Computed values

ordered Mg0.5Zn0.5O(100) [Pmma], slab thickness = 10.6 Å by vdW-DF2 (remark: doubtful: it includes the strain energy of another functional's geometry) → γ_surf 0.64 J/m2
Zr3Fe [P4/mmm], (110) surface, 6.8 Å film by PBEsol+DMFT → calculated bandgap 0.00 eV